## rhombohedral ZnCu2AuSc4 (R-3m, rhombohedral)
PET-MAD-S 1.6 (machine-learned potential) results
formation energy: -0.47 eV per atom

## tetragonal Cd5SeTe4 (I-4, tetragonal)
PBEsol results
lowest optical phonon at the zone centre (negative if imaginary): 40.10 cm⁻¹

## cubic Cu2LiF4 (Fd-3m, cubic)
PBEsol results
magnetic moment: 0.14 μB per atom

## orthorhombic Al3Mo3NbTi (Pmm2, orthorhombic), strained +4.5% in shear between [100] and [001]
PBEsol results
density of states within about 0.2 eV of the Fermi level: 0.667 states/eV per atom
energy relative to the unstrained cell: 12.71 meV/atom
shear stress: 5.798 GPa

## triclinic C8H10ClN3O (P-1, triclinic)
r2SCAN+D3(BJ) results
lattice constant a: 7.014 Å
lattice constant b: 8.416 Å
lattice constant c: 8.605 Å
density: 1.456 g/cm³
mean distance to the nearest neighbour: 1.138 Å
shortest distance from N to its first shell of neighbours: 1.021 Å

## orthorhombic Sn3Y (Cmcm, orthorhombic), at 2 gigapascals
HISS results
computed band gap: 0.00 eV

## cubic Bi2Ru (Fm-3m, cubic)
PET-OMat-S (machine-learned potential) results
lowest optical phonon at the zone centre (negative if imaginary): 102.8 cm⁻¹

## trigonal Co2Cu2In3Sb3 (P3m1, trigonal)
PBEsol results
bulk modulus: 93 GPa

## Sr3SiO (Pnma), -1.2% biaxial strain in the (001) plane
PBEsol results
energy relative to the unstrained cell: 2.260 meV/atom
mean in-plane stress, positive in tension: -1.193 GPa

## Zr2CdAl (P4/mmm)
LDA results
formation energy: -0.37 eV per atom

## monoclinic Zn2CdMg3Se6 (Cm, monoclinic)
HSE06 results
formation energy: -1.11 eV per atom

## monoclinic Sn2WS6 (C2/m, monoclinic), uniaxial strain ∥ [010]: +2%
r2SCAN+rVV10 results
density of states within about 0.2 eV of the Fermi level: 0.430 states/eV per atom
energy relative to the unstrained cell: 2.726 meV/atom
uniaxial stress, positive in tension: 2.142 GPa